Simulation summary

## GaAl$_{2}$N$_{3}$ (space group #164), neutral point defect V$_\text{N}$ (next to 3 Al and 3 Ga), periodic cell with 24 atoms
DFT (LDA) results
remark: doubtful
total spin moment per cell: 0.132 μ_B
maximum atom-resolved spin moment: 0.011 μ_B

## FeB-type ZrSi, (001) slab, 10.6 Å slab
DFT-PBEsol results
electronic DOS in a window of about ±0.2 eV centered on the Fermi energy: 0.694 states/eV per atom

## ordered ZrTe$_{0.5}$Se$_{1.5}$, atomically thin sheet
PW91 results
remark: doubtful: it includes the strain energy of another functional's geometry
ΔH$_{f}$: -1.27 eV per atom

## Mg$_{3}$Al$_{2}$S$_{6}$ (space group #58)
PET-MAD-S 1.6 (machine-learned potential) results
G$_{Hill}$: 26.38 GPa
modulus of elasticity (Hill average): 67.89 GPa
highest Γ-point phonon frequency of the simulation cell: 530.3 cm^-1
Voigt-Reuss-Hill Poisson ratio ν$_{VRH}$: 0.287
speed of sound (longitudinal, polycrystalline): 6.107 km s⁻¹
isotropic aggregate V$_{S}$: 3.339 km s⁻¹